Calculated properties

Al2CPrRe2 (P4/mmm) | r²SCAN | density 9.71 g cm⁻³ | decomposition energy (negative if stable) 72 meV atom⁻¹ | density of states at the Fermi level 0.52 per eV per atom
N2RbTc (Fd-3m) | r²SCAN | density 4.53 g cm⁻³ | decomposition energy (negative if stable) 17 meV atom⁻¹ | cohesive energy per atom 4.44 eV atom⁻¹ | density of states at the Fermi level 0.37 per eV per atom
ScSeTe (P-1) | r²SCAN | density 5.31 g cm⁻³ | decomposition energy (negative if stable) 107 meV atom⁻¹ | cohesive energy per atom 4.33 eV atom⁻¹
Co2HfMn (Fm-3m) | r²SCAN | density 10.62 g cm⁻³ | decomposition energy (negative if stable) -32 meV atom⁻¹ | cohesive energy per atom 5.11 eV atom⁻¹ | density of states at the Fermi level 0.38 per eV per atom
Co2Ni2Pt (I4/mmm) | r²SCAN | density 12.13 g cm⁻³ | decomposition energy (negative if stable) 81 meV atom⁻¹ | cohesive energy per atom 4.90 eV atom⁻¹ | density of states at the Fermi level 0.70 per eV per atom
Ge7Mn6O30Ti5 (P-1) | r2SCAN+U | density 4.49 g cm⁻³ | decomposition energy (negative if stable) 28 meV atom⁻¹
NaLaAlSbO6 (R3) | r²SCAN | density 5.96 g cm⁻³ | decomposition energy (negative if stable) 51 meV atom⁻¹ | cohesive energy per atom 5.47 eV atom⁻¹
BaNiP2 (Pmma) | r²SCAN | density 4.47 g cm⁻³ | decomposition energy (negative if stable) 68 meV atom⁻¹ | cohesive energy per atom 4.24 eV atom⁻¹
BaLa2MnS4Te (I4/mcm) | r²SCAN | density 5.02 g cm⁻³ | decomposition energy (negative if stable) 78 meV atom⁻¹ | cohesive energy per atom 5.07 eV atom⁻¹
Y4Mg3In14Sn3N24 (P3) | HSEsol | density 6.39 g cm⁻³ | decomposition energy (negative if stable) 51 meV atom⁻¹
Ho6O12Ru (R-3) | r²SCAN | density 8.51 g cm⁻³ | decomposition energy (negative if stable) 14 meV atom⁻¹
Cd2Hg2MgSe5 (I-4m2) | r2SCAN+rVV10 | density 6.17 g cm⁻³ | decomposition energy (negative if stable) 19 meV atom⁻¹ | cohesive energy per atom 2.61 eV atom⁻¹
NO5Zr4 (P-42m) | r²SCAN | density 6.74 g cm⁻³ | decomposition energy (negative if stable) 115 meV atom⁻¹ | cohesive energy per atom 7.28 eV atom⁻¹ | density of states at the Fermi level 0.23 per eV per atom
InSc3Te6 (R3) | r²SCAN | density 5.41 g cm⁻³ | decomposition energy (negative if stable) 70 meV atom⁻¹ | cohesive energy per atom 3.94 eV atom⁻¹
Co4PSi7 (P-43m) | r²SCAN | density 5.16 g cm⁻³ | decomposition energy (negative if stable) 24 meV atom⁻¹ | cohesive energy per atom 4.97 eV atom⁻¹ | density of states at the Fermi level 0.27 per eV per atom
Co2Fe14Ge5Ir5S8Sb16Sr8Ta19Zr2 (Imm2) | r²SCAN | density 9.45 g cm⁻³ | decomposition energy (negative if stable) 48 meV atom⁻¹ | cohesive energy per atom 5.45 eV atom⁻¹
AgCuIn2S4 (I-4) | r²SCAN | density 4.81 g cm⁻³ | decomposition energy (negative if stable) 6 meV atom⁻¹ | cohesive energy per atom 3.52 eV atom⁻¹
LiN3Ti2 (C2/c) | r²SCAN | density 4.31 g cm⁻³ | decomposition energy (negative if stable) 9 meV atom⁻¹ | cohesive energy per atom 5.82 eV atom⁻¹
SbSe2Tl (P21/m) | r2SCAN+rVV10 | density 7.14 g cm⁻³ | decomposition energy (negative if stable) -22 meV atom⁻¹ | cohesive energy per atom 3.01 eV atom⁻¹
Br4SbSc4Se (P-3m1) | r²SCAN | density 4.40 g cm⁻³ | decomposition energy (negative if stable) 11 meV atom⁻¹ | cohesive energy per atom 4.32 eV atom⁻¹ | density of states at the Fermi level 0.42 per eV per atom
Bi3IrO7 (Cmcm) | r²SCAN | density 10.03 g cm⁻³ | decomposition energy (negative if stable) 32 meV atom⁻¹ | cohesive energy per atom 4.22 eV atom⁻¹ | density of states at the Fermi level 0.26 per eV per atom
ZnZr2 (I4/mmm) | r²SCAN | density 6.72 g cm⁻³ | decomposition energy (negative if stable) 19 meV atom⁻¹ | cohesive energy per atom 4.47 eV atom⁻¹ | density of states at the Fermi level 0.95 per eV per atom
HgLi2Se4Si (I-42m) | r2SCAN+rVV10 | density 4.92 g cm⁻³ | decomposition energy (negative if stable) -10 meV atom⁻¹ | cohesive energy per atom 3.28 eV atom⁻¹
HfOZr (P21/c) | r²SCAN | density 10.16 g cm⁻³ | decomposition energy (negative if stable) 23 meV atom⁻¹ | cohesive energy per atom 6.90 eV atom⁻¹ | density of states at the Fermi level 0.28 per eV per atom
CaO6V2 (C2/c) | r2SCAN+U | density 2.64 g cm⁻³ | decomposition energy (negative if stable) 16 meV atom⁻¹
N13Si4Ti3W4 (P-3m1) | r²SCAN | density 7.90 g cm⁻³ | cohesive energy per atom 6.46 eV atom⁻¹ | density of states at the Fermi level 0.158 per eV per atom
InNbO3 (P1), no spin | r²SCAN | density 5.64 g cm⁻³
Bi3Ni2O9Ta (P21/c) | r2SCAN+U | density 9.46 g cm⁻³
NaNbN2 (R-3m), no spin | r²SCAN | density 4.98 g cm⁻³
O6TeTi2 (P21/c) | r2SCAN+rVV10 | density 4.90 g cm⁻³ | decomposition energy (negative if stable) 66 meV atom⁻¹ | cohesive energy per atom 5.84 eV atom⁻¹
Sc2GeSe4 (R-3m) | r²SCAN | density 4.64 g cm⁻³ | decomposition energy (negative if stable) 99 meV atom⁻¹ | cohesive energy per atom 4.52 eV atom⁻¹
Al2As4CaGa2 (P-3m1) | r²SCAN | density 4.29 g cm⁻³ | decomposition energy (negative if stable) 26 meV atom⁻¹ | cohesive energy per atom 3.62 eV atom⁻¹